Ga-site Hg (5-fold site) in La2ZnGa3Al4 [P-4m2] (1 in 12) was studied in HSE, where its mean density of states in a window of roughly ±0.4 eV centred on EF equals 0.327 states/eV per atom.

Within HSE, the neutral B vacancy in SrPd3CuB [P6/mmm] (36-atom cell) is found to have a mean density of states in a window of roughly ±0.4 eV centred on EF of 0.221 states/eV per atom.

Within LDA, Ti5V8 [R-3m] is found to have a mean density of states in a window of roughly ±0.4 eV centred on EF of 1.678 states/eV per atom.

TaNbW2Se8 [P3m1] was studied in GFN1-xTB (tight binding), where its mean density of states in a window of roughly ±0.4 eV centred on EF equals 0.543 states/eV per atom.